Calculated properties

r²SCAN gives strontium lanthanum bismuth oxide (Sr2LaBiO6) (space group C2/m) an electron density of states mass of 0.53 m_e, an effective density of conduction states at 300 K of 9.8e+18 per cm³, a distance to the next conduction band of 3.47 eV, a hole mass of 1.9 m_e, a hole density of states mass of 2.1 m_e and an effective density of valence states at 300 K of 7.7e+19 per cm³. r²SCAN+U+rVV10 predicts that MoBr3 (molybdenum tribromide) (space group P6_3/mcm) has an electron density of states mass of 6.2 m_e, an effective density of conduction states at 300 K of 3.9e+20 per cm³, a distance to the next conduction band of its spin of 0.00 eV, a hole mass of 3.6 m_e, a hole density of states mass of 5.0 m_e and an effective density of valence states at 300 K of 2.8e+20 per cm³. r²SCAN gives Ge3Sb4O12 (space group I-43d) an electron density of states mass of 4.7 m_e, an effective density of conduction states at 300 K of 2.5e+20 per cm³, a distance to the next conduction band of 0.00 eV, a hole mass of 3.7 m_e, a hole density of states mass of 5.1 m_e and an effective density of valence states at 300 K of 2.9e+20 per cm³. r²SCAN+rVV10 gives cesium cerium neptunium selenide (Cs2CeNp2Se6) (space group C2/m) an electron density of states mass of 2.6 m_e, an effective density of conduction states at 300 K of 1.1e+20 per cm³, a distance to the next conduction band of its spin of 0.02 eV, a distance to the conduction bottom of the other spin of 0.79 eV, a hole mass of 18 m_e and a hole density of states mass of 14 m_e. r²SCAN+rVV10 gives LiGaCl4 (space group I-4) an electron density of states mass of 0.66 m_e, an effective density of conduction states at 300 K of 1.3e+19 per cm³, a distance to the next conduction band of 1.80 eV, a hole mass of 8.4 m_e, a hole density of states mass of 23 m_e and an effective density of valence states at 300 K of 2.8e+21 per cm³. r²SCAN+rVV10 gives CsRb2I2Br (space group I4/mmm) an electron density of states mass of 0.36 m_e, an effective density of conduction states at 300 K of 5.3e+18 per cm³, a distance to the next conduction band of 0.61 eV, a hole mass of 2.7 m_e, a hole density of states mass of 5.2 m_e and an effective density of valence states at 300 K of 3e+20 per cm³. r²SCAN gives francium platinum fluoride (Fr2PtF6) (space group P-3m1) an electron density of states mass of 10 m_e, an effective density of conduction states at 300 K of 8.2e+20 per cm³, a distance to the next conduction band of 0.00 eV, a hole mass of 21 m_e, a hole density of states mass of 36 m_e and an effective density of valence states at 300 K of 5.4e+21 per cm³. r²SCAN+rVV10 predicts that C2H3Cl3 (trichloroethane) (space group Pnma) has an electron density of states mass of 2.5 m_e, an effective density of conduction states at 300 K of 1e+20 per cm³, a distance to the next conduction band of 0.01 eV, a hole mass of 3.5 m_e, a hole density of states mass of 6.0 m_e and an effective density of valence states at 300 K of 3.6e+20 per cm³. r²SCAN+rVV10 gives BiTeCl (bismuth tellurochloride) (space group P3m1) an electron density of states mass of 0.26 m_e, an effective density of conduction states at 300 K of 3.3e+18 per cm³, a distance to the next conduction band of 0.91 eV, a hole mass of 0.97 m_e, a hole density of states mass of 1.7 m_e and an effective density of valence states at 300 K of 5.7e+19 per cm³. r²SCAN gives calcium copper thorium sulfide (Ca2Cu2ThS5) (space group C2/m) an electron density of states mass of 0.84 m_e, an effective density of conduction states at 300 K of 1.9e+19 per cm³, a distance to the next conduction band of 0.95 eV, a hole mass of 1.9 m_e, a hole density of states mass of 3.3 m_e and an effective density of valence states at 300 K of 1.5e+20 per cm³. r²SCAN+U predicts that CoGeO3 (cobalt metagermanate) (space group R-3) has an electron density of states mass of 0.38 m_e, an effective density of conduction states at 300 K of 5.9e+18 per cm³, a distance to the next conduction band of its spin of 0.25 eV, a hole mass of 28 m_e, a hole density of states mass of 29 m_e and an effective density of valence states at 300 K of 4e+21 per cm³. r²SCAN+rVV10 predicts that cesium lithium plutonium bromide (CsLiPuBr5) (space group C2/c) has an electron density of states mass of 9.0 m_e, an effective density of conduction states at 300 K of 6.8e+20 per cm³, a distance to the next conduction band of its spin of 0.00 eV, a distance to the conduction bottom of the other spin of 1.66 eV, a hole mass of 46 m_e and a hole density of states mass of 13 m_e.